Computed values

ordered Sn₀.₇₅Ge₀.₂₅O in I4mm, #107 / rVV10 (remark: doubtful: the cell and its end members may not have kept one structure) / ΔE_mix vs. P4/nmm SnO and P4/nmm GeO 6.036 meV atom⁻¹